Relaxed structures from a DFT study of the aqueous cleavage of the Si-C bond of Si(OH)3-CH2SiH3 (a cluster model of SiC or SiCO) by HF; 6 further explicit waters

They can include metastable forms and fragments. Learned potentials proposed many of the starting structures.

The reactants' complex (1 C, 1 F, 21 H, 9 O and 2 Si atoms, singlet), relaxed in B3LYP-D4 in a continuum of water:
34
pbc="F F F"
O 0.303 -1.129 0.701
Si 0.331 0.107 1.802
O -1.223 0.557 2.078
O 1.236 1.344 1.202
C 1.083 -0.451 3.395
Si 2.88 -0.98 3.352
F -2.387 1.608 -0.032
O 1.968 -1.038 -1.371
O 0.73 0.932 -2.825
O -1.614 -0.186 -3.619
O -1.941 -2.313 -0.166
O -2.948 -0.298 -1.409
O -0.112 2.562 -0.844
H 0.95 -1.121 -0.06
H -1.723 0.946 1.311
H 0.845 1.861 0.455
H 0.491 -1.305 3.768
H 0.981 0.357 4.141
H 3.766 0.157 2.992
H 3.095 -2.063 2.357
H 3.309 -1.49 4.681
H -1.111 -1.92 0.217
H -2.59 -1.119 -0.913
H 1.569 -0.349 -1.959
H 1.26 1.408 -3.482
H 0.455 1.608 -2.151
H -2.035 0.38 -4.285
H -0.746 0.248 -3.411
H -2.473 -2.594 0.594
H 1.955 -1.856 -1.891
H -2.437 -0.233 -2.291
H -2.711 0.551 -0.819
H -0.123 3.527 -0.935
H -1.036 2.292 -0.582

The products' complex (1 C, 1 F, 21 H, 9 O and 2 Si atoms, singlet), relaxed in B3LYP-D4 in a continuum of water:
34
pbc="F F F"
O 0.6 -1.509 -2.187
Si 1.587 -0.262 -1.869
O 2.397 -0.347 -0.473
O 0.786 1.146 -2.05
C 0.416 -2.928 1.34
Si 1.445 -2.569 2.858
F 2.714 -0.372 -3.017
O -1.805 -1.202 -1.005
O -1.905 2.675 0.1
O -1.962 1.231 -2.227
O 1.27 0.85 1.576
O 0.786 3.012 -0.152
O -1.394 0.219 1.407
H -0.294 -1.506 -1.753
H 1.983 0.057 0.352
H 0.89 1.882 -1.381
H 0.92 -3.664 0.694
H 0.257 -2.01 0.757
H 1.656 -3.806 3.66
H 2.784 -2.037 2.493
H 0.778 -1.573 3.738
H -2.337 1.463 -3.09
H -2.508 -1.86 -1.113
H -2.087 -0.404 -1.514
H -2.094 2.276 -0.783
H -2.587 3.347 0.249
H -0.568 -3.332 1.626
H -0.982 1.228 -2.341
H 0.324 0.552 1.573
H 1.227 1.734 1.156
H -0.194 3.079 -0.028
H 1.107 3.913 -0.31
H -1.678 1.097 1.071
H -1.534 -0.379 0.642

An intermediate (1 C, 1 F, 21 H, 9 O and 2 Si atoms, singlet), relaxed in B3LYP-D4 in a continuum of water:
34
pbc="F F F"
O 0.148 -0.574 3.007
Si 0.272 -1.135 1.522
O 1.537 -0.795 0.622
O -0.259 -2.635 1.456
C -1.312 0.018 0.478
Si -2.674 1.022 -0.424
F 2.098 1.401 -0.162
O -0.544 -0.544 -2.802
O 1.465 -2.185 -1.902
O 0.048 -4.103 -0.654
O 0.832 1.783 -2.438
O 0.767 3.134 1.286
O 0.684 1.856 3.651
H 0.366 0.39 3.264
H 1.802 0.186 0.294
H -0.137 -3.23 0.639
H -1.911 -0.539 1.216
H -0.899 -0.558 -0.364
H -3.424 1.776 0.605
H -2.022 1.946 -1.373
H -3.562 0.067 -1.122
H -0.685 0.834 0.873
H -0.077 0.328 -2.73
H -0.797 -0.621 -3.734
H 1.674 -1.712 -1.072
H 0.747 -1.636 -2.304
H 0.605 -4.878 -0.483
H 0.606 -3.489 -1.208
H 1.345 1.646 -1.6
H 1.501 1.918 -3.125
H -0.109 3.22 0.882
H 1.261 2.496 0.707
H 0.678 2.379 2.801
H -0.025 2.235 4.194

An intermediate (1 C, 1 F, 21 H, 9 O and 2 Si atoms, singlet), relaxed in B3LYP-D4 in a continuum of water:
34
pbc="F F F"
O -0.274 1.691 -1.625
Si 0.777 0.673 -1.007
O 1.751 1.367 0.074
O 1.315 -0.549 -1.825
C 0.883 -1.277 2.198
Si -0.525 -1.316 1.003
F 3.303 -1.744 -1.32
O 3.962 0.076 0.617
O -2.407 2.001 1.64
O -2.705 1.499 -1.027
O -2.917 -1.163 -1.55
O 0.256 2.485 2.196
O -0.731 -1.908 -3.053
H 0.054 -1.442 -2.674
H 2.607 0.894 0.339
H 2.414 -1.228 -1.558
H 0.77 -2.111 2.911
H 1.846 -1.391 1.678
H -1.855 -1.049 1.587
H -0.53 -2.455 0.068
H -0.368 -0.081 0.077
H 0.888 -0.332 2.761
H 3.888 -0.681 -0.005
H 3.941 -0.321 1.502
H -2.668 1.263 2.211
H -1.448 2.148 1.832
H -2.668 1.626 -0.045
H -1.297 1.644 -1.415
H -3.712 -1.422 -2.04
H -2.866 0.532 -1.18
H 0.863 2.165 1.496
H 0.397 3.443 2.232
H -2.158 -1.43 -2.127
H -0.785 -1.605 -3.971

An intermediate (1 C, 1 F, 21 H, 9 O and 2 Si atoms, singlet), relaxed in B3LYP-D4 in a continuum of water:
34
pbc="F F F"
O 0.434 -0.417 -2.412
Si 0.731 -0.879 -0.732
O 0.988 0.76 -0.366
O -0.822 -1.553 -0.605
C 2.192 -2.006 -1.088
Si 3.838 -1.125 -1.061
F 0.941 -1.153 1.03
O -2.886 0.222 -1.107
O 0.628 2.224 1.814
O -3.327 1.669 1.083
O -1.36 1.486 -3.047
O -0.92 -1.222 2.915
O -1.51 1.279 2.821
H 0.275 -1.164 -3.005
H 0.936 1.337 -1.142
H -1.007 -1.969 0.249
H 2.086 -2.463 -2.086
H 2.244 -2.82 -0.347
H 4.124 -0.542 0.277
H 4.959 -2.049 -1.389
H 3.878 -0.016 -2.053
H -0.173 -1.252 2.269
H -2.46 0.778 -1.8
H -2.196 -0.456 -0.91
H 1.388 2.107 2.405
H 0.81 1.647 1.018
H -3.174 1.118 0.258
H -4.208 1.423 1.405
H -0.987 2.341 -2.783
H -0.651 0.816 -2.84
H -0.547 -1.501 3.766
H -1.323 0.275 2.904
H -2.26 1.413 2.121
H -0.642 1.693 2.436
